First-principles data

Compound; Symmetry; System; Functional; Electronic density of states near the Fermi level (within about 0.2 eV) [states/eV per atom]
NiCoB2; P21/m; -0.5% uniaxial strain along [100]; vdW-DF; 0.491